First-principles data

According to r2SCAN meta-GGA, tetragonal Nb₇Cu [I4/mmm] (under +1.8% shear between [001] and [100]) has a mean distance to the nearest neighbour of 2.786 Å, a shortest distance from Cu to its first shell of neighbours of 2.798 Å and a longest distance from Cu to its first shell of neighbours of 2.833 Å.

At the r2SCAN meta-GGA level, Sr2RhCoSi2 [P-4m2] (+3.6% biaxial strain in the (001) plane, other dimensions held) shows a mean distance to the nearest neighbour of 2.667 Å, a shortest distance from Sr to its first shell of neighbours of 3.286 Å and a longest distance from Sr to its first shell of neighbours of 3.358 Å.